## product complex formed when TaI5 exchanges ligands with Al(N(CH3)2)3 in the gas phase, giving Ta(N(CH3)2)I4 and Al(N(CH3)2)2I, singlet
ωB97X-D3(BJ) results
distance between the Ta and I atoms whose bond is broken in the reaction: 4.59 Å
Mayer bond order of the reaction's scissile Ta–I bond: 0.04
distance between the Al and N atoms whose bond is broken in the reaction: 3.96 Å
Mayer bond order of the reaction's scissile Al–N bond: 0.00
Ta–N separation for the bond created by the reaction: 1.89 Å
Mayer bond index of the Ta-N bond that the reaction creates: 1.46